Within GAM, Hg2AlGa3Se4Te4 (C2) (remark: doubtful: it includes the strain energy of another functional's geometry) is found to have an E_f of -0.3 eV/atom.
Within MS-B86bl, a lithium-on-iridium substitution in IrAl3 (P63/mmc) (25% Li-doped) is found to have an electronic density of states near the Fermi level (within about 0.4 eV) of 0.295 states/eV per atom.
A neutral vacant germanium site in Cs2GeSe4 (P-1) (28-atom host supercell) was studied in DD-RSH-CAM, where its calculated largest spacing between adjacent energy levels near the Fermi level equals 2.633 eV and its calculated energy of the lowest unoccupied state relative to the highest occupied state equals 2.633 eV.
Within DFT-HSE06, RbCdGeAs2 (0 1 0) (P-1) (15.6 Å thin film) is found to have a calculated lowest direct bandgap of 1.500 eV.
Within DFT-r2SCAN, PdNiSb (1 1 0) (F-43m) (6.2 Å thin film) is found to have an electronic density of states near the Fermi level (within about 0.2 eV) of 0.768 states/eV per atom.
A gold-on-cobalt substitution in B2 CoFe (1 in every 16 substituted) was studied in DFT-PBEsol, where its cell length a equals 2.822 angstrom, its average bond length at the dopant site (8 nearest neighbors) equals 2.541 angstrom and its change in average atomic volume equals 2.113 %.
A gold-on-mercury substitution in Cs2HgSnTe4 (I-42m) (1 in every 4 substituted) was studied in DFT-PBEsol (remark: doubtful: the moment doesn't fit the electron count, so bands are partly filled on this k-mesh), where its total spin moment per cell equals 0.516 μ_B and its maximum local spin moment equals 0.090 μ_B.
Zr3TaPt2Ge4 (Cm) was studied in DFT-HSE06, where its atomic volume equals 17 Å³ per atom.
Mg12Zn2In3Ga (P-6) was studied in MS2, where its electronic density of states near the Fermi level (within about 0.4 eV) equals 0.389 states/eV per atom.
Within DFT-PBEsol, PtAu3 (11-20) (R-3m) (4.3 Å thin film) is found to have a calculated band gap of 0.0 eV.
Within EAM (force field), the (10-10) surface of TiPdAl (P63/mmc) (11.5 Å film) is found to have a γ_surf of 1.3 J m⁻².
CoNi2Se4 (0 0 1) (C2/m) (10.6 Å thin film) was studied in DFT-r2SCAN, where its electronic density of states near the Fermi level (within about 0.2 eV) equals 0.736 states/eV per atom.